Simulation summary

Within TASK, a Si dangling bond bonded to three C atoms near the interface between nitrided SiO2 and the polar faces of 4H-SiC (0.7 Å into the 4H-SiC from interface 1, the Si face, (0001), of 4H-SiC against nitrided SiO2) (remark: one site in one model; shallow levels aren't counted) is found to have an equilibrium charge state for EF = E_VBM of 4H-SiC of 1 e and a stable defect charge in the n-type limit (EF = E_CBM) of 4H-SiC of -1 e.